{"formula": "LuZr4", "sg": "I4/m", "case": "on the lattice of ScZr4", "xc": "DFT (r2SCAN)", "density of electronic states g(E) within roughly 0.2 eV on either side of the Fermi level [states/eV per atom]": 1.401, "isotropically averaged Drude plasma energy [eV]": 4.803, "bare in-plane plasma frequency ωp,ab [eV]": 4.792, "orientationally averaged ρλ figure of merit [10⁻¹⁶ Ω m²]": 8.503, "in-plane ρ0 × λ (⊥ c) [10⁻¹⁶ Ω m²]": 8.725}